Ba4Mo2O3S5 (C2/m)
functional: HSE06
remark: doubtful: it includes the strain energy of another functional's geometry
mixing enthalpy with respect to I4/mmm Ba2MoO4 and I4/mmm Ba2MoS4: 21.61 meV/atom